| Compound | Space group | Method | E_form [eV per atom] |
|---|---|---|---|
| Cu₂GeO₃ | C2/c, no. 15 | HSE06 | -1.02 |
| HgBiCsS₃ | Cmcm, no. 63 | HSEsol | -0.63 |